| formula | symmetry | case | theory | calculated E_g [eV] |
|---|---|---|---|---|
| Sr2CaAu | Pnma | (010) surface, 10.3 Å film | HSE12s | 0.0 |
| hexagonal VSn₂(0001) slab | P6₂22, No. 180 | film 4.9 angstroms in thickness | DFT-r2SCAN | 0.0 |
| tetragonal Sc₂ZrCo₃ | P4/mmm, No. 123 | - | DFT-HSE06 | 0.0 |
| tetragonal Pb₃SnS₂Se₂ | P4/mmm, No. 123 | - | DFT (LDA) | 0.0 |
| hexagonal SrPdSb(112̄0) slab | P6₃/mmc, No. 194 | film 4.5 angstroms in thickness | DFT-HSE06 | 0.0 |
| BaHOBr | Pnma | (010) surface, 6.5 Å film | DFT-PBEsol | 4.2 |
| Sc2IrCuAl4 | Pm | - | DFT-PBEsol | 0.0 |
| monoclinic Hf₃TiS₂Se₆ | C2, No. 5 | - | r²SCAN+D3(BJ) | 0.5 |
| tetragonal Nb₂Co₂GaSb | I4̄2d, No. 122 | - | DFT-HSE06 | 1.3 |
| rhombohedral SrHgO₂(101̄0) slab | R3̄m, No. 166 | film 11.0 angstroms in thickness | DFT-PBEsol | 0.0 |
| Mo₂Te₃Se | - | two-dimensional (2D) nanosheet | GW (G₀W₀@PBE) | 1.9 |
| monoclinic CaAgTeI | C2/m, No. 12 | - | HSE06+D3(BJ) | 2.8 |
| monoclinic HfZrS₂Te₂ | C2/m, No. 12 | two-dimensional (2D) nanosheet, number of layers: 3 | MS-PBEl | 0.0 |
| tetragonal SrCo₂PAs | I4mm, No. 107 | - | DFT-HSE06 | 0.0 |
| tetragonal CaRhSiN(100) slab | P4/nmm, No. 129 | film 3.9 angstroms in thickness | DFT-PBEsol | 0.0 |
| CeSn | P63/mmc | (10-10) surface, 3.8 Å film | DFT-HSE06 | 0.0 |